Calculated properties

formula; symmetry; functional; remark; alloy formation enthalpy from the P3̄m1 parent compounds PbSnTe₂ and PbSnSe₂ [meV atom⁻¹]
Pb₃Sn₃Te₅Se; C2/m; r2SCAN; doubtful: it includes the strain energy of another functional's geometry; 7.249